- Sr2TiNbO6 (space group P4/mmm): PBE a-axis length 4.005 angstrom, c-axis length 8.016 angstrom, ρ 5.322 g/cm^3, mean NN distance 2.148 angstrom
- Sc2Pd3Al3 (space group P-4m2), biaxially strained by +1.5% in the (001) plane: PBEsol a-axis length 3.973 angstrom, c-axis length 8.266 angstrom, ρ 6.238 g/cm^3, mean NN distance 2.810 angstrom, shortest center-to-vertex distance in the Sc coordination polyhedron 2.809 angstrom, longest Sc–X distance (X = first-shell neighbor) 2.905 angstrom
- Mo2SSe3, sheet, +3% uniaxial strain along a shortest lattice vector: PBEsol a-axis length 3.331 angstrom, b lattice parameter 5.558 angstrom, mean NN distance 2.449 angstrom, thickness between the outermost atoms 3.352 angstrom, shortest center-to-vertex distance in the S coordination polyhedron 2.381 angstrom, longest S–X distance (X = first-shell neighbor) 2.412 angstrom
- Ba2RuCrO6 (space group I4/mmm): PBE+U a-axis length 5.671 angstrom, c-axis length 8.114 angstrom
- Ag5CuIn2 (space group Pmm2), +1% uniaxial strain along [010]: PBE a-axis length 4.769 angstrom, b lattice parameter 5.960 angstrom, c-axis length 5.151 angstrom, ρ 9.442 g/cm^3, mean NN distance 2.912 angstrom, shortest center-to-vertex distance in the In coordination polyhedron 2.896 angstrom
- MnNi3F8 (space group P2/m), biaxially strained by -2.4% in the (001) plane: PBEsol a-axis length 4.573 angstrom, b lattice parameter 3.016 angstrom, c-axis length 9.681 angstrom, ρ 4.763 g/cm^3, mean NN distance 1.995 angstrom, shortest center-to-vertex distance in the F coordination polyhedron 1.983 angstrom
- BaPbZr2O6 (space group Amm2), biaxially strained by -1% in the (100) plane: PBEsol a-axis length 8.367 angstrom, b lattice parameter 5.823 angstrom, c-axis length 5.892 angstrom, ρ 7.207 g/cm^3, mean NN distance 2.157 angstrom, shortest center-to-vertex distance in the O coordination polyhedron 2.029 angstrom
- VFeC (space group P3m1), uniaxial [0001] strain of +0.8%: PBEsol a-axis length 2.850 angstrom, c-axis length 4.199 angstrom, ρ 6.678 g/cm^3, mean NN distance 1.929 angstrom, shortest center-to-vertex distance in the C coordination polyhedron 1.896 angstrom, longest C–X distance (X = first-shell neighbor) 1.995 angstrom